compound, symmetry, case, method, remark, surface energy γ [J m-2]
triclinic In4S20Sn3Ta3 (001) surface, No. 1, -, r2SCAN meta-GGA, -, 0.0
orthorhombic BCTiW (111) surface, No. 63, -, r2SCAN meta-GGA, -, 2.4
orthorhombic LuNi (010) surface, No. 63, ISPIN = 1, r2SCAN meta-GGA, -, 1.1
tetragonal MnPt (110) surface, No. 123, -, r2SCAN meta-GGA, -, 2.1
orthorhombic HfO2 (100) surface, No. 61, -, r2SCAN meta-GGA, -, 1.6
YNi3B2, P6/mmm, "(20-21) surface, no spin", r2SCAN meta-GGA, -, 1.8
BaLaBiZnO6, Pc, (10-2) surface, r2SCAN meta-GGA, -, 1.1
monoclinic B2ErNi2 (010) surface, No. 15, ISPIN = 1, r2SCAN meta-GGA, -, 2.2
orthorhombic Ac2O3 (001) surface, No. 62, -, r2SCAN+rVV10, -, 1.1
rhombohedral Cu3O12Ta4 (11-20) surface, No. 161, -, r2SCAN meta-GGA, -, 1.2
trigonal Mg3Se6Si2 (0001) surface, No. 163, -, r2SCAN+rVV10, may be polar, 1.0
Pd7PtIn2Al2, Pm, (210) surface, r2SCAN meta-GGA, -, 1.4